{"formula": "rhombohedral Ga₂Al₅P₂As₅", "sg": "R3m", "case": "-3% [11̄00] uniaxial strain", "xc": "PET-MAD-S 1.6 (machine-learned potential)", "volume [Å³/atom]": 21.8}
{"formula": "monoclinic In₄Ga₃AlN₈", "sg": "Pm", "case": "+2% (001) biaxial strain", "xc": "HSE06@PBE", "calculated band gap [eV]": 1.46}
{"formula": "HfZrN₂Br₂", "case": "2D slab, uniaxial ΔL/L0 = +6% along the in-plane direction orthogonal to a shortest lattice vector", "xc": "DFT (LDA)", "mean distance to the nearest neighbour [Å]": 2.339, "height between the outermost atoms [Å]": 6.363, "shortest distance from Br to its first shell of neighbours [Å]": 2.800, "longest distance from Br to its first shell of neighbours [Å]": 3.212, "transverse strain in the plane [%]": -2.155}
{"formula": "tetragonal GeH", "sg": "P4₂/mmc", "xc": "TPSS", "volume [Å³/atom]": 12.1}
{"formula": "hexagonal Au₂Pt", "sg": "P6₃/mmc", "xc": "DFT-PBE", "density of states within about 0.2 eV of the Fermi level [states/eV per atom]": 0.494}
{"formula": "trigonal ordered MgSe₀.₇₅Te₀.₂₅", "sg": "P3m1", "case": "-0.8% [11̄00] uniaxial strain", "xc": "DFT-PBEsol", "lowest optical phonon at the zone centre (negative if imaginary) [cm⁻¹]": 32.39, "mean electronic relative permittivity": 5.014, "long-wavelength refractive index (mean over directions)": 2.239}
{"formula": "monoclinic AuSbV₂O₇", "sg": "C2", "xc": "DFT-PBEsol", "remark": "doubtful", "mean electron effective mass [m_e]": 1.81}
{"formula": "trigonal ScAlBN₃", "sg": "P3m1", "xc": "AM05", "volume [Å³/atom]": 10.1}
{"formula": "Ga4N3P", "sg": "Pmm2", "xc": "PBE+D3(BJ)", "density [g/cm³]": 4.833, "mean distance to the nearest neighbour [Å]": 1.918, "lattice constant a [Å]": 3.402, "lattice constant b [Å]": 5.999, "lattice constant c [Å]": 5.925, "mean distance from the Ga site to its first shell of neighbours [Å]": 1.922}
{"formula": "cubic ordered GaSb₀.₂₅As₀.₇₅", "sg": "P4̄3m", "xc": "DFT-PBE", "remark": "doubtful", "density [g/cm³]": 5.096}
{"formula": "Mn3Ir", "sg": "P63/mmc", "xc": "DFT-PBE", "volume [Å³/atom]": 11.7}
{"formula": "orthorhombic Li₂GeS₃", "sg": "Cmc2₁", "xc": "DFT-PBEsol", "formation energy [eV/atom]": -0.91}
{"formula": "cubic Si₄C₃Ge", "sg": "P4̄3m", "xc": "MACE-MPA-0 (machine-learned potential)", "remark": "without LO-TO splitting", "highest zone-center phonon frequency [cm-1]": 586}
{"formula": "Cu3Au-type NaPb₃", "xc": "vdW-DF-cx", "remark": "doubtful", "mean Fermi velocity [10⁵ m/s]": 5.933}
{"formula": "cubic FePd", "sg": "Pm3̄m", "xc": "DFT-PBEsol", "remark": "not the ground state", "formation energy [eV/atom]": 0.11}
{"formula": "Sc2PbSnO6", "sg": "R-3", "xc": "DFT-PBE", "static dielectric constant": 21.3}